Formula; Symmetry; System; Theory; Remark; Result; lab value
Sc2InN3; Immm; ε_biax = +1.6% in the (010) plane, all other strains zero; DFT-LDA; -; theoretical minimum direct band gap 1.480 eV; -
LiSrP; R-3m; -; SOGGA; -; formation enthalpy -0.83 eV/atom; -
In5As4Sb; I-4m2; -; r²SCAN; -; "cell parameter a 4.390 angstrom; c-axis length 30.92 angstrom; crystallographic density D_x 5.549 g cm⁻³; average nearest-neighbour interatomic distance 2.672 angstrom"; -
MoNb2W3; P4/mmm; -; PBEsol+DMFT; -; "highest long-lived on-site d-electron moment in the paramagnetic (PM) phase 0.044 Bohr magnetons; largest instantaneous d-electron local moment 1.718 Bohr magnetons; quasiparticle mass enhancement factor m*/m_b 1.032"; -
BaAgSbSe3; P2_1/m; -; GGA-PBEsol; -; theoretical minimum direct band gap 0.737 eV; -
Ca3GaO; Pm-3m; +0.8% (001) biaxial strain; TM; doubtful: the k-mesh, or the interpolation on it, may be too coarse; "strain energy E_s 0.152 meV/atom; direction-averaged in-plane stress σ_ip (positive for tension) 0.378 GPa"; -
Au2AgSn2; P-3m1; -; PET-OMAD-S (machine-learned potential); -; "isotropic shear modulus μ (Hill approximation) 8.68 GPa; Young's modulus (Voigt–Reuss–Hill average) 25.11 GPa; elastic stiffness c11 102.1 GPa; elastic stiffness c12 86.48 GPa; elastic stiffness c13 53.44 GPa; elastic stiffness c33 116.2 GPa"; -
ordered Mg0.4Cd0.2Zn0.4Se; I-4m2; -; HISS; -; "theoretical minimum direct band gap 3.032 eV; hole conductivity effective mass (directional harmonic mean) 0.417 m0; isotropic shear modulus μ (Hill approximation) 22.01 GPa; Young's modulus (Voigt–Reuss–Hill average) 58.57 GPa; elastic stiffness c11 94.17 GPa; elastic stiffness c12 29.56 GPa"; -
ordered CaCu2Se1.5S0.5; Cm; -; r²SCAN+rVV10; -; "hole conductivity effective mass (directional harmonic mean) 0.358 m0; energy of mixing ΔE_mix (reference states: CaCu2S2 and CaCu2Se2, both in space group P-3m1) 4.148 meV/atom"; -
SbAlF6; R-3; -; HISS; -; lowest optical-branch frequency at the BZ center (negative for an imaginary mode) 66.29 cm-1; -
face-centered cubic iridium; -; under uniaxial strain of +1.6% in the [110] direction, other dimensions fixed; HISS; -; theoretical band-gap energy 0.00 eV; unstrained Ir (fcc, Fm-3m): band gap 0 eV (a metal, no gap)
Mg2PH; R-3m; -; r²SCAN; -; "cell parameter a 3.998 angstrom; c-axis length 17.58 angstrom; crystallographic density D_x 1.650 g cm⁻³; average nearest-neighbour interatomic distance 1.990 angstrom"; -